Compound  System  Theory  Shortest H–Ru distance between the molecule and the surface (H in the molecule, Ru in the surface) [angstrom]  Precursor Hf height relative to the top of the undisturbed layer (highest heavy atom) [angstrom]  Total Bader charge of the adsorbed molecule [e]
pristine Ru(0001)  tetrakis(dimethylamido)hafnium adsorbed on a full inhibitor layer of acetylacetone (enol) (bound by Hacac → C5H7O2* + ½ H2; 2.5 per nm²), less one molecule per cell,, 1.57 nm² surface unit cell  r2SCAN+rVV10  2.04  2.6  0.11